Calculated properties

ordered Sn0.5Ge0.5S [Pmn21]; r2SCAN+rVV10; electron mass within layers: 0.35 m_e; electron density of states mass: 0.65 m_e; effective density of conduction states at 300 K: 1.3e+19 per cm³; distance to the next conduction band: 0.50 eV; hole mass: 0.46 m_e; hole mass within layers: 0.33 m_e
C10H18CaCl2N2O4 [P21/c]; r2SCAN+rVV10; electron mass within layers: 6.0 m_e; electron density of states mass: 8.2 m_e; effective density of conduction states at 300 K: 5.9e+20 per cm³; distance to the next conduction band: 0.00 eV; hole mass: 15 m_e; hole mass within layers: 11 m_e
VO(SeO3)·H2O [P-1]; r2SCAN+U+rVV10; electron mass within layers: 2.9 m_e; electron density of states mass: 6.6 m_e; effective density of conduction states at 300 K: 4.2e+20 per cm³; distance to the next conduction band of its spin: 0.08 eV; hole mass: 46 m_e; hole mass within layers: 32 m_e
TlMnBr4 (thallium manganese bromide) [P-1]; r2SCAN+U+rVV10; electron mass within layers: 1.2 m_e; electron density of states mass: 1.5 m_e; effective density of conduction states at 300 K: 4.8e+19 per cm³; distance to the next conduction band of its spin: 2.71 eV; hole mass: 0.99 m_e; hole mass within layers: 0.67 m_e
Li2IBr·2H2O [Pmm2]; r2SCAN+rVV10; electron mass within layers: 0.42 m_e; electron density of states mass: 0.39 m_e; effective density of conduction states at 300 K: 6.1e+18 per cm³; distance to the next conduction band: 0.33 eV; hole mass: 0.93 m_e; hole mass within layers: 0.69 m_e
Te2SO7 [Pmn21]; r2SCAN+rVV10; electron mass within layers: 1.6 m_e; electron density of states mass: 3.0 m_e; effective density of conduction states at 300 K: 1.3e+20 per cm³; distance to the next conduction band: 0.00 eV; hole mass: 2.3 m_e; hole mass within layers: 1.7 m_e
In2TaBr6 (indium tantalum bromide) [P-1]; r2SCAN+rVV10; electron mass within layers: 1.8 m_e; electron density of states mass: 4.3 m_e; effective density of conduction states at 300 K: 2.2e+20 per cm³; distance to the next conduction band of its spin: 0.00 eV; hole mass: 4.2 m_e; hole mass within layers: 3.4 m_e
Na2(NH3)2B12H12 [P-3m1]; r2SCAN+rVV10; electron mass within layers: 0.50 m_e; electron density of states mass: 0.49 m_e; effective density of conduction states at 300 K: 8.7e+18 per cm³; distance to the next conduction band: 1.18 eV; hole mass: 5.3 m_e; hole density of states mass: 17 m_e